crystal & case & functional & remark & result \\
\hline
adsorbed OH on bare Re(0001) & coverage 0.95 × 10¹⁴ cm⁻², molecular state & r2SCAN+rVV10 & - & net Bader charge of the adsorbate -0.60 e; work function change upon adsorption -0.49 eV; absolute Hirshfeld spin moment of the adsorbate 0.00 μ_B \\
unsupported 10-cation-layer slab model of the rutile (P42/mnm) GeO2 (001) surface & 2 by 2 cell, each surface having taken up 8 H2O for every 78 Å² & one-shot HSE06 on r2SCAN+rVV10 orbitals and geometries & the same calculation in r2SCAN+rVV10 missed its lab check & surface energy (mean of both faces, relative to the crystal and free H2O at 0 K) -0.2 J m-2; total-energy change on adsorption per H2O added to the pristine slab (negative if stabilizing) -1.442 eV \\